Formula  Space group  Case  Functional  Result
HfTi3O8  Cm  -  DFT-PBEsol  electron effective mass 0.76 electron masses
WSe2  -  2D sheet  DFT-r2SCAN  electron affinity 3.69 eV
SnReS3Se  P3m1  +1.5% biaxial strain in the (0001) plane, other dimensions held  PBE+D3(BJ)  mean distance to the nearest neighbour 2.534 Å; shortest distance from S to its first shell of neighbours 2.432 Å; longest distance from S to its first shell of neighbours 2.604 Å
GeSiN2O  P2_1  -  DFT-PBEsol  lattice constant a 5.372 Å; lattice constant b 4.987 Å; lattice constant c 5.389 Å; density 3.728 g/cm³; mean distance to the nearest neighbour 1.699 Å; β of the conventional cell 116.7 °